{"formula": "cyclo[CH2CH2CHCHCH]* → CpH* + H* on Ru(10-15)", "xc": "rev-vdW-DF2", "breaking C-H bond distance at the TS [Å]": 1.53, "magnitude of the imaginary vibrational wavenumber at the saddle point, slab kept rigid [cm^-1]": 837, "net charge on the adsorbate at the saddle point (Bader partitioning) [e]": -0.24, "zero-point energy correction to the forward activation energy [eV]": -0.13}
{"formula": "N(CH3)2* → CH3NCH2* + H* on Mo(110)", "xc": "rev-vdW-DF2", "breaking C-H bond distance at the TS [Å]": 1.40, "magnitude of the imaginary vibrational wavenumber at the saddle point, slab kept rigid [cm^-1]": 700, "net charge on the adsorbate at the saddle point (Bader partitioning) [e]": -0.67, "zero-point energy correction to the forward activation energy [eV]": -0.16}